First-principles data

ordered Hf0.5Zr0.5O2 (No. 7), La_Zr-Sc_Hf complex, polar orthorhombic phase, Hf and Zr in alternate (001) planes, charge -1, spin 1/2, about C1 symmetry, nucleus: O with 1 O at 2.09 Å, 1 Hf at 2.16 Å, 2 Zr at 2.18 to 2.23 Å and 1 Sc at 2.40 Å, 2.09 Å from the atom with the most spin by r2SCAN on HSE06 geometries (remark: this charge is never the stable one; in a test radical the isotropic part was over 25% off the all-electron value) → a_iso(¹⁷O) -89.4 MHz, electron–nuclear dipolar coupling constant T for ¹⁷O (A∥ = A_iso + 2T) -61.5 MHz
alpha-Al2O3 (No. 167), Cl_O-O_i complex, charge 0, spin 1/2, about C1 symmetry, nucleus: O with 3 Al at 1.81 to 1.98 Å and 1 O at 1.86 Å, part of the defect, 1.86 Å from the atom with the most spin by hybrid DFT (HSE06) (remark: this charge is never the stable one) → a_iso(¹⁷O) -69.5 MHz, electron–nuclear dipolar coupling constant T for ¹⁷O (A∥ = A_iso + 2T) -81.6 MHz, ¹⁷O C_Q -5.48 MHz, EFG asymmetry parameter η 0.65, net unpaired spin inside the atomic Voronoi polyhedron 0.458 electrons, s contribution to the site's PAW-sphere spin magnetisation 0.011 electrons
ferroelectric orthorhombic HfO2, Si_Hf-Y_Hf complex, charge 0, spin 1/2, about C1 symmetry, nucleus: O with 2 Hf at 1.99 to 2.05 Å and 1 O at 2.19 Å, with the most spin by hybrid DFT (HSE06) (remark: a lower, rearranged state exists; the electron may be partly the host's own) → a_iso(¹⁷O) -45.7 MHz, electron–nuclear dipolar coupling constant T for ¹⁷O (A∥ = A_iso + 2T) -97.1 MHz, ¹⁷O C_Q -10.3 MHz, EFG asymmetry parameter η 0.33, net unpaired spin inside the atomic Voronoi polyhedron 0.607 electrons, s contribution to the site's PAW-sphere spin magnetisation 0.010 electrons
A-type La2O3, F_O-Zr_La complex, charge -1, spin 1/2, on the O site with 6 La at a mean 2.73 Å, about C1 symmetry, nucleus: O with 4 La at 2.31 to 2.38 Å, 2.38 Å from the atom with the most spin by r2SCAN on HSE06 geometries (remark: the cell is far too small for this state; in a test radical the isotropic part was over 25% off the all-electron value) → a_iso(¹⁷O) -3.94 MHz, electron–nuclear dipolar coupling constant T for ¹⁷O (A∥ = A_iso + 2T) -3.68 MHz
rutile TiO2 (P42/mnm), Os on Ti's site, charge +3, spin 1/2, about D2h symmetry, nucleus: O with 3 Ti at 1.91 to 1.97 Å, 5.45 Å from the atom with the most spin, mean of 4 alike by DD-PBE0 on HSE06 geometries → a_iso(¹⁷O) -2.20 MHz, electron–nuclear dipolar coupling constant T for ¹⁷O (A∥ = A_iso + 2T) -0.14 MHz, ¹⁷O C_Q 1.41 MHz, net unpaired spin inside the atomic Voronoi polyhedron 0.001 electrons
baddeleyite (O2Zr), C_O-Ga_Zr complex, charge +2, spin 1/2, on the O site with 3 Zr at a mean 2.09 Å, about C1 symmetry, nucleus: O with 1 C at 1.34 Å and 2 Zr at 2.18 to 2.22 Å, 1.34 Å from the atom with the most spin by PBEsol on HSE06 geometries → a_iso(¹⁷O) -2.68 MHz, electron–nuclear dipolar coupling constant T for ¹⁷O (A∥ = A_iso + 2T) -13.4 MHz, ¹⁷O C_Q -6.44 MHz, net unpaired spin inside the atomic Voronoi polyhedron 0.087 electrons
HfSiO4 (I41/amd), Co on Hf's site, charge -1, spin 2, about C2v symmetry, nucleus: O with 1 Si at 1.63 Å, 1 Co at 2.07 Å and 1 Hf at 2.23 Å, 2.07 Å from the atom with the most spin, mean of 2 alike by r2SCAN on HSE06 geometries (remark: in a test radical the isotropic part was over 25% off the all-electron value) → a_iso(¹⁷O) -23.5 MHz, electron–nuclear dipolar coupling constant T for ¹⁷O (A∥ = A_iso + 2T) -3.49 MHz
beta-Ga2O3 (No. 12), Ca_Ga-Fe_Ga complex, charge +1, spin 3/2, on the Ga site with 6 O at a mean 2.00 Å and the Ga site with 6 O at a mean 2.00 Å, about C1 symmetry, nucleus: O with 1 Fe at 1.83 Å and 2 Ga at 1.90 to 2.02 Å, 1.83 Å from the atom with the most spin by hybrid DFT (HSE06) (remark: the ground state is unsure) → a_iso(¹⁷O) -6.73 MHz, electron–nuclear dipolar coupling constant T for ¹⁷O (A∥ = A_iso + 2T) 6.81 MHz, ¹⁷O C_Q -6.53 MHz, EFG asymmetry parameter η 0.83, net unpaired spin inside the atomic Voronoi polyhedron 0.029 electrons, s contribution to the site's PAW-sphere spin magnetisation 0.002 electrons
MgO, B_Mg-Ti_Mg complex, charge +2, spin 1/2, about C1 symmetry, nucleus: O with 5 Mg at 2.09 to 2.16 Å and 1 Ti at 2.10 Å, 2.1 Å from the atom with the most spin by r2SCAN on HSE06 geometries (remark: in a test radical the isotropic part was over 25% off the all-electron value) → a_iso(¹⁷O) -2.74 MHz, electron–nuclear dipolar coupling constant T for ¹⁷O (A∥ = A_iso + 2T) -3.74 MHz
tetragonal O3SrTi, Mg_Ti-H_i complex, charge 0, spin 1/2, about C1 symmetry, nucleus: O with 1 Ti at 2.02 Å, 1 Mg at 2.05 Å and 3 Sr at 2.77 to 2.81 Å, with the most spin by PBEsol on HSE06 geometries (remark: this charge is never the stable one; some of the distortion may be the host's own) → a_iso(¹⁷O) -15.9 MHz, electron–nuclear dipolar coupling constant T for ¹⁷O (A∥ = A_iso + 2T) -65.0 MHz, ¹⁷O C_Q -7.30 MHz, net unpaired spin inside the atomic Voronoi polyhedron 0.448 electrons
cubic O3Y2, point defect Cu_Y, charge -1, spin 1/2, on the Y site with 6 O at a mean 2.28 Å, about C1 symmetry, nucleus: O with 1 Cu at 2.05 Å and 3 Y at 2.24 to 2.33 Å, 2.05 Å from the atom with the most spin by hybrid DFT (HSE06) → a_iso(¹⁷O) -19.3 MHz, electron–nuclear dipolar coupling constant T for ¹⁷O (A∥ = A_iso + 2T) -7.77 MHz, ¹⁷O C_Q -3.25 MHz, EFG asymmetry parameter η 0.04, net unpaired spin inside the atomic Voronoi polyhedron 0.041 electrons, s contribution to the site's PAW-sphere spin magnetisation 0.003 electrons
α-quartz O2Si (No. 154), Al_Si-K_i complex, charge +1, spin 1/2, about C1 symmetry, nucleus: O with 1 Si at 1.67 Å and 1 Al at 1.79 Å, with the most spin by DD-PBE0 on HSE06 geometries (remark: HSE06, which gave the structure, may spread the hole too far) → a_iso(¹⁷O) -62.8 MHz, electron–nuclear dipolar coupling constant T for ¹⁷O (A∥ = A_iso + 2T) -107 MHz, ¹⁷O C_Q -10.7 MHz, net unpaired spin inside the atomic Voronoi polyhedron 0.670 electrons
argutite (GeO2), Ga_Ge-Ga_Ge complex, charge 0, spin 1, about Cs symmetry, nucleus: O with 2 Ge at 1.96 to 2.02 Å and 1 Ga at 2.08 Å, 3.0 Å from the atom with the most spin by DD-PBE0 on HSE06 geometries → a_iso(¹⁷O) -27.0 MHz, electron–nuclear dipolar coupling constant T for ¹⁷O (A∥ = A_iso + 2T) -63.4 MHz, ¹⁷O C_Q -11.8 MHz, net unpaired spin inside the atomic Voronoi polyhedron 0.832 electrons